crystal & space group & system & functional & remark & result \\
\hline
Sn2Ca4N & I41/amd, No. 141 & - & DFT-PBEsol & - & cell volume per atom 23.9 Å3/atom \\
NbNi2Si2 & I4/mmm & (100) surface, 7.2 Å film & DFT (r2SCAN) & - & WF 4.87 eV \\
WTa5(110) surface & P4/mmm, No. 123 & film thickness 6.9 Å & DFT (r2SCAN) & - & electronic density of states near the Fermi level (within about 0.2 eV) 1.121 states/eV per atom \\
RhTiP(10-10) surface & P-62m, No. 189 & film thickness 21.5 Å & DFT (r2SCAN) & doubtful: it includes the strain energy of another functional's geometry & surface formation energy 2.37 J/m2 \\